DFT results

1. H-terminated Si(111) (one H per surface Si atom), reaction Si-H* + SiCl4 → Si-SiCl3* + HCl (ligand exchange on a hydrogen-ended surface), 1.15 nm² cell: HSE06-D3(BJ)//r2SCAN+rVV10 with a CCSD(T) cluster correction (remark: not checked against measurements) activation barrier (from the adsorbed state) 2.96 eV, transition-state energy (relative to the separated reactants) 2.61 eV, reverse barrier (from the adsorbed products) 2.41 eV, overall barrier (largest rise from any state to a later one, desorption included) 2.96 eV
2. hydroxylated (0001) surface of α-quartz SiO2 with 9.7 geminal Si-OH groups per nm², etch step (*O)2Si(OH)2 + H2O(g) + NH3(g) → (*O)Si(OH)3 + *OH + NH3(g) (H2O breaking the Si-O back bond, with NH3 as the proton's relay), 1.44 nm² cell: r2SCAN+rVV10 (remark: this method missed its lab check on barriers) activation barrier (from the adsorbed state) 1.23 eV, transition-state energy (relative to the separated reactants) 0.06 eV, reverse barrier (from the adsorbed products) 0.11 eV
3. amorphous Si3N4 with 4.3 NH2 and 4.3 NH per 100 Å² of surface, reaction N-H* + Mo(NMe2)4 → N-Mo(NMe2)3* + HNMe2 (Mo(NMe2)4 = tetrakis(dimethylamido)molybdenum), 1.16 nm² cell: r2SCAN+rVV10 (remark: this method missed its lab check on barriers; its edge-sharing tetrahedra may be unusually reactive; one patch of a glass that a learned potential made; the adsorbed and transition states count from slightly different forms of the surface; the slab has a lower form) activation barrier (from the adsorbed state) 0.71 eV
4. clean Si(001)-2×1, reaction AsH3(g) → AsH2* + H* (dissociative adsorption) at neighbouring atoms of two dimers in one row (bare Ge and bare Ge), 2.36 nm² cell: r2SCAN+rVV10 (remark: this method missed its lab check on barriers; a state with two lone dangling bonds may have a lower, spin-polarized form) activation barrier (from the adsorbed state) 0.42 eV, transition-state energy (relative to the separated reactants) -0.43 eV, reverse barrier 1.30 eV